DFT results

When monoclinic Cd2SSe (space group No. 8) (+0.5% biaxial strain parallel to (100)) is calculated with PBE, the hole mass (harmonic mean over directions) is 0.239 m_e, the energy relative to the unstrained cell is 0.211 meV/atom and the mean in-plane stress, positive in tension is 0.317 GPa. When monoclinic Hf2ZrTiO8 (space group No. 6) is calculated with PBEsol (remark: doubtful), the hole mass (harmonic mean over directions) is 1.449 m_e. We ran GLLB-SC on a nanosheet of Mo2SSe3 (ε_biax = +0.8% in plane) (remark: doubtful) and found that its hole mass (harmonic mean over directions) is 0.580 m_e. We ran PBE on Be2C (space group Fm-3m) (-1.5% uniaxial strain along [111]) and found that its hole mass (harmonic mean over directions) is 0.298 m_e. We ran LDA on a nanosheet of VReSe4 and found that its hole mass (harmonic mean over directions) is 2.325 m_e. We ran revPBE+D3(BJ) on monoclinic silica (SiO2) (space group No. 15) (+1.5% axial strain in the [001] direction) (remark: doubtful) and found that its hole mass (harmonic mean over directions) is 2.027 m_e. When orthorhombic strontium stannate (space group No. 62) is calculated with PBE, the hole mass (harmonic mean over directions) is 2.018 m_e. When monoclinic Cd2Zn6S6TeSe (space group No. 6) ((100) in-plane biaxial strain of +3%, no out-of-plane cell relaxation) is calculated with LDA, the hole mass (harmonic mean over directions) is 0.244 m_e. When InAlB2N4 (space group Pm) (+2% biaxial strain in the (010) plane) is calculated with PBE (remark: doubtful), the hole mass (harmonic mean over directions) is 0.345 m_e. We ran r2SCAN+D3(BJ) on monoclinic W2Mo2S3Te5 (space group No. 6) (under uniaxial strain of +1.5% in the [100] direction, other dimensions fixed) and found that its hole mass (harmonic mean over directions) is 1.562 m_e, its energy relative to the unstrained cell is 2.353 meV/atom and its uniaxial stress, positive in tension is 2.271 GPa. When hexagonal K5AgTe3 (space group No. 189) is calculated with PW91 (remark: doubtful), the hole mass (harmonic mean over directions) is 3.244 m_e. We ran LDA on orthorhombic NaZnHCl2 (space group No. 47) (at a pressure of 20 GPa) and found that its hole mass (harmonic mean over directions) is 0.904 m_e. We ran TPSS on orthorhombic Ga2Al2SbPAs2 (space group No. 40) and found that its hole mass (harmonic mean over directions) is 0.182 m_e. We ran vdW-DF-cx on CsCuMoS4 (space group F-43m) (remark: doubtful) and found that its hole mass (harmonic mean over directions) is 5.284 m_e. We ran PBEsol on a sheet of Al5InTe3Se3 (+1% biaxial strain in its plane) and found that its hole mass (harmonic mean over directions) is 2.107 m_e, its energy relative to the unstrained cell is 1.579 meV/atom and its mean in-plane stress, positive in tension is 0.758 N/m. We ran PBE on hexagonal KHfPBr2 (space group No. 187) and found that its hole mass (harmonic mean over directions) is 1.206 m_e. We ran mBJ on TiSiC2 (space group P63mc) (-1.5% biaxial strain in the (0001) plane) and found that its hole mass (harmonic mean over directions) is 0.631 m_e. We ran rev-vdW-DF2 on fergusonite yttrium niobate (space group No. 15) (+2.25% axial strain in the [001] direction) and found that its hole mass (harmonic mean over directions) is 1.744 m_e. When monoclinic H4MgO2BrCl (space group No. 8) (at the lattice parameters of H4MnO2BrCl) is calculated with PBE+U (remark: doubtful), the hole mass (harmonic mean over directions) is 1.558 m_e. We ran GFN1-xTB (tight binding) on monoclinic GeSi3 (space group No. 8) and found that its hole mass (harmonic mean over directions) is 0.257 m_e. When tetragonal K2Na2OI2 (space group No. 139) is calculated with r2SCAN+rVV10 (remark: doubtful), the hole mass (harmonic mean over directions) is 1.594 m_e. When trigonal In3ScAl2N6 (space group No. 157) is calculated with PBE, the hole mass (harmonic mean over directions) is 0.551 m_e, the shear modulus (Hill average) is 64.44 GPa, the Young's modulus (Hill average) is 168.4 GPa, the elastic constant C11 is 235.4 GPa and the elastic constant C12 is 110.3 GPa. When rhombohedral Al4C3 (space group R-3m) (+1.2% biaxial strain in the (11-20) plane) is calculated with WC, the hole mass (harmonic mean over directions) is 0.675 m_e. We ran PBE+U on rhombohedral La2PbHfO6 (space group No. 148) and found that its hole mass (harmonic mean over directions) is 0.970 m_e, its shear modulus (Hill average) is 43.83 GPa, its Young's modulus (Hill average) is 113.0 GPa, its elastic constant C11 is 190.1 GPa and its elastic constant C12 is 95.93 GPa.